First-principles data

At the r2SCAN+rVV10 level, sulvanite-type Cu3TaTe4(100)/ReO3-type ScF3(100) shows an interfacial work of separation of 0.249 J/m², a smallest cross-interface atomic separation of 2.22 angstrom and an interfacial dipole shift of 0.0332 eV.

At the r2SCAN+rVV10 with HSE06 band edges level, tetragonal SnO(001) deposited on cubic BaSnO3(100) shows a valence band offset ΔEv (positive if lower in the substrate) of 2.53 eV and a conduction band offset ΔEc (positive if lower in the substrate) of 0.183 eV.

According to r2SCAN+rVV10 with HSE06 band edges, cubic antiperovskite Ca3PN(110) covered by hexagonal Mg(0001) (remark: this method failed a lab check: a barrier's change between two metals on one substrate) has an electron Schottky barrier of 1.44 eV and a hole Schottky barrier of 0.182 eV.

At the r2SCAN+rVV10 level, TiSi2(021) (Cmcm)/rhombohedral Bi2GeTe4(0001) shows a smallest cross-interface atomic separation of 2.69 angstrom and an interfacial dipole shift of 0.333 eV.